r²SCAN run on a-InGaZnO4 (cooling rate 3 K/ps), Ga atom (neighbours O at 1.84, 1.87 and 1.89 Å; H at 1.52 Å; nearest metal Zn at 2.97 Å; 1.52 Å from the defect) at an O vacancy holding one H (charge -1; as H on metal; the missing O was bonded to 1 In, 1 Ga and 2 Zn; nearest metals Ga at 1.2 Å, Ga at 1.7 Å, Ga at 2.8 Å, Zn at 3.0 Å and In at 3.3 Å) (remark: not checked against measurements; a learned potential made the glass; it may ionize in a larger cell; metals trap two of the electrons, and in HSE06 such forms are almost never as stable as charge +1; without the cell's charged background, about 0.2 eV higher per unit of positive charge; with the core hole its sign may differ) finished: Ga 1s binding energy shift without final-state effects, relative to the Ga average in the defect-free film = 0.22 eV, Ga 1s binding energy shift without final-state effects, relative to the same atom in the absence of the defect = 0.05 eV
transition-state theory on rev-vdW-DF2//r2SCAN+rVV10 run on hydroxylated (101) face of α-cristobalite (SiO2) bearing 4.9 Q³ silanols per nm², etch step (*O)3SiBr + HCl(g) → (*O)2SiBrCl + *OH (HCl breaking the Si-O back bond), supercell cross-section 1.63 nm² (remark: r2SCAN+rVV10 missed its lab check on barriers) finished: log10 reaction rate (s⁻¹ per free site, from gas, 1 Torr, 25 °C) = -22.0, log10 reaction rate (s⁻¹ per free site, from gas, 1 Torr, 250 °C) = -11.7, log10 reaction rate (s⁻¹ per free site, from gas, 1 Torr, 600 °C) = -6.2, log₁₀ of the surface reaction rate constant k (s⁻¹) from the adsorbed state at 25 °C = -16.9, log₁₀ of the surface reaction rate constant k (s⁻¹) from the adsorbed state at 250 °C = -4.6, log₁₀ of the surface reaction rate constant k (s⁻¹) from the adsorbed state at 600 °C = 1.9
r2SCAN on r2SCAN+rVV10 geometries run on vacuum-separated HfO2 (111) slab containing 5 cation planes and constructed from the non-centrosymmetric orthorhombic structure (space group Pca2_1), polar axis along c, under +3% biaxial strain, clean surfaces (remark: not checked against measurements; includes the effect of the field from its faces' net charge) finished: surface excess energy per unit area, averaged over both sides and referenced to the equally strained crystal = 1.548 J/m², energy above the unstrained bulk P21/c phase = 577.4 meV per cation
rev-vdW-DF2 run on Ru(acac)2(CO)2 adsorbed on Ru(0001) precovered with 1.9 acac per nm², 1.59 nm² cell, acac: acetylacetonate finished: maximum Ru-C bond length within the adsorbate = 2.13 Å